First-principles data

LDA run on Gd-doped, O-deficient tetragonal HfO₂ (P42/nmc) with Gd on 12.5% of cation sites and compensating vacancies on 3.12% of O sites, polar-phase (111) in-plane lattice, ε_∥ = 0%, this phase in its lowest-energy epitaxial orientation, single quasirandom Hf₂₈Gd₄O₆₂ supercell (remark: not checked against measurements; the tetragonal cell is distorted, and is tetragonal only on average) finished: shortest pseudocubic lattice parameter = 5.075 Å, intermediate-length cell edge in the pseudocubic setting = 5.077 Å, longest pseudocubic lattice constant = 5.084 Å
LDA run on antipolar Pbca phase of ZrO₂ with Tb substituted on 6.25% of the cation sites and 1.56% of the O sites vacant for charge compensation, fully relaxed Zr₃₀Tb₂O₆₃ supercell, one special quasi-random structure (remark: not checked against measurements) finished: shortest pseudocubic lattice parameter = 5.005 Å, intermediate-length cell edge in the pseudocubic setting = 5.061 Å, longest pseudocubic lattice constant = 5.223 Å
LDA run on polar orthorhombic ZrO₂ with Ce substituting for 12.5% of the cations, polar-phase (111) in-plane lattice, ε_∥ = -2%, this phase in its lowest-energy epitaxial orientation, single quasirandom Zr₂₈Ce₄O₆₄ supercell (remark: not checked against measurements) finished: shortest pseudocubic lattice parameter = 5.048 Å, intermediate-length cell edge in the pseudocubic setting = 5.073 Å, longest pseudocubic lattice constant = 5.191 Å
LDA run on polar orthorhombic (Pca21) ZrO₂ with Ba on 6.25% of the cation sites and compensating vacancies on 3.12% of the O sites, polar-phase (111) in-plane lattice, ε_∥ = +2%, this phase in its lowest-energy epitaxial orientation, single quasirandom Zr₃₀Ba₂O₆₂ supercell (remark: not checked against measurements; the best-oriented polar phase is strongly distorted) finished: shortest pseudocubic lattice parameter = 5.057 Å, intermediate-length cell edge in the pseudocubic setting = 5.130 Å, longest pseudocubic lattice constant = 5.235 Å
r2SCAN run on 3.12 cat.% Al + 3.12 cat.% Gd co-doped tetragonal Hf₀.₅Zr₀.₅O₂ (P42/nmc) with compensating O vacancies on 1.56% of O sites, fully relaxed Hf₁₅Zr₁₅AlGdO₆₃ supercell, one special quasi-random structure (remark: not checked against measurements) finished: shortest pseudocubic lattice parameter = 5.087 Å, intermediate-length cell edge in the pseudocubic setting = 5.089 Å, longest pseudocubic lattice constant = 5.211 Å
HSE06 run on tetragonal P42/nmc Hf₀.₅Zr₀.₅O₂ with Sc and Mo substituting 12.5% and 6.25% of the cations, respectively, fully relaxed Hf₁₃Zr₁₃Sc₄Mo₂O₆₄ supercell, one special quasi-random structure (remark: not checked against measurements; the tetragonal cell is distorted, and is tetragonal only on average) finished: shortest pseudocubic lattice parameter = 5.062 Å, intermediate-length cell edge in the pseudocubic setting = 5.079 Å, longest pseudocubic lattice constant = 5.186 Å
LDA run on antipolar Pbca phase of ZrO₂ with In substituted on 6.25% of the cation sites and 1.56% of the O sites vacant for charge compensation, polar-phase (001) in-plane lattice, ε_∥ = -2%, this phase in its lowest-energy epitaxial orientation, single quasirandom Zr₃₀In₂O₆₃ supercell (remark: not checked against measurements) finished: shortest pseudocubic lattice parameter = 4.924 Å, intermediate-length cell edge in the pseudocubic setting = 5.108 Å, longest pseudocubic lattice constant = 5.222 Å
PBEsol run on antipolar orthorhombic (Pbca) Hf0.5Zr0.5O2 with La on 6.25% of the cation sites, Ce on 3.12% of the cation sites and compensating vacancies on 1.56% of the O sites, stress-free, one quasi-random Zr15Hf14La2CeO63 cell (remark: not checked against measurements) finished: shortest pseudocubic lattice parameter = 5.052 Å, intermediate-length cell edge in the pseudocubic setting = 5.127 Å, longest pseudocubic lattice constant = 5.265 Å
HSE06 run on monoclinic (P21/c) Hf₀.₅Zr₀.₅O₂ with Gd on 6.25% and Ti on 3.12% of cation sites and compensating vacancies on 1.56% of O sites, fully relaxed Zr₁₅Hf₁₄Gd₂TiO₆₃ supercell, one special quasi-random structure (remark: not checked against measurements) finished: shortest pseudocubic lattice parameter = 5.170 Å, intermediate-length cell edge in the pseudocubic setting = 5.199 Å, longest pseudocubic lattice constant = 5.320 Å
LDA run on antipolar orthorhombic (Pbca) HfO2 with Sc on 12.5% of the cation sites and compensating vacancies on 3.12% of the O sites, clamped to the polar phase's (111) plane at 0% biaxial strain, in its own lowest orientation, one quasi-random Hf28Sc4O62 cell (remark: not checked against measurements) finished: shortest pseudocubic lattice parameter = 4.979 Å, intermediate-length cell edge in the pseudocubic setting = 5.008 Å, longest pseudocubic lattice constant = 5.157 Å
LDA run on monoclinic Hf₀.₅Zr₀.₅O₂ (P21/c) alloyed with Ga and P at 3.12% and 3.12% of the metal sites, respectively, fully relaxed Hf₁₅Zr₁₅GaPO₆₄ supercell, one special quasi-random structure (remark: not checked against measurements) finished: shortest pseudocubic lattice parameter = 5.094 Å, intermediate-length cell edge in the pseudocubic setting = 5.100 Å, longest pseudocubic lattice constant = 5.277 Å
r2SCAN run on ZrO₂ in the antipolar orthorhombic Pbca structure with a non-compensated O vacancy content of 3.12% (per O site), lattice-matched to the (001) plane of the polar phase at -2% biaxial strain, in its own lowest-energy orientation, Zr₃₂O₆₂ supercell (remark: not checked against measurements) finished: shortest pseudocubic lattice parameter = 4.972 Å, intermediate-length cell edge in the pseudocubic setting = 5.177 Å, longest pseudocubic lattice constant = 5.270 Å